DFT results

Nd5AsSe4 (Immm)
functional: DFT-r2SCAN
remark: 4f moments left out
net spin moment: 0.00 μB/atom

zinc manganese sulfide (Zn3MnS4) (I-42m, No. 121)
functional: r2SCAN+rVV10
theoretical density: 3.96 g/cm^3
ΔE vs. competing phases: 16 meV atom⁻¹
atomization energy per atom: 3.59 eV per atom